compound & space group & theory & remark & d_max from Pu to its first coordination shell [Å] \\
\hline
In2Pu & Cmmm, No. 65 & PBEsol & not the ground state & 3.332 \\